Computed values

## Sc5Pt2Sb (space group I4/mcm)
r2SCAN meta-GGA results
spin polarisation of the current, negative for the minority spin: 0.0 %
lowest plasma frequency of any direction: 1.29 eV
highest plasma frequency of any direction: 1.91 eV
resistivity times mean free path: 43.1 10⁻¹⁶ Ω m²
resistivity times mean free path, along the best axis: 30.0 10⁻¹⁶ Ω m²
resistivity times mean free path, along the worst axis: 55.2 10⁻¹⁶ Ω m²

## Al11 Mn2 W2 (space group P-1)
r2SCAN, from the Fermi surface results
mean plasma frequency: 1.76 eV

## Li1 Mg2 Pt3 Sb3 (space group Imm2)
r2SCAN meta-GGA results
bulk modulus: 101 GPa
shear modulus: 34 GPa
Young's modulus: 92 GPa

## orthorhombic PbCl2, no spin
r2SCAN meta-GGA results
formation energy: -1.4 eV/atom
experiment: PbCl2 (PbCl2 structure, Pnma): formation enthalpy = -359.6 kJ/mol